DFT results

At the DD-PBE0 on HSE06 geometries level, an indium vacancy defect (Vac_In) in ZB InP (charge -2, spin 1/2, about C3v symmetry, nucleus: In with 4 P at 2.56 Å, 6.36 Å from the atom with the most spin, mean of 3 alike) (remark: the isotropic part lacks core polarization) shows an isotropic ¹¹⁵In hyperfine coupling a of 5.20 MHz and an axial ¹¹⁵In hyperfine coupling b (A∥ = a + 2b) of 3.45 MHz.
According to r²SCAN, an O atom (bonded to 1 In, 1 Ga and 2 Zn; 3.35 Å from the defect) at interstitial H (charge +1; as a hydroxyl; nearest metals Ga at 2.4 Å, Zn at 2.6 Å, Ga at 2.6 Å, Ga at 3.1 Å and Zn at 3.1 Å) in amorphous InGaZnO₄ (remark: not checked against measurements; a learned potential made the glass; without the cell's charged background, about 0.2 eV higher per unit of positive charge; with the core hole its sign may differ) has an initial-state O 1s binding-energy shift (relative to its element's mean in the defect-free film) of 0.41 eV and an initial-state O 1s binding-energy shift (relative to the same atom without the defect) of 0.18 eV.